DFT results

compound	space group	functional	percent change of axes for 1 percent of volume (a)	percent change of axes for 1 percent of volume (b)	percent change of axes for 1 percent of volume (c)
LuTa3O9 (lutetium tantalum oxide)	P21/m, #11	r2SCAN meta-GGA	0.35	0.30	0.36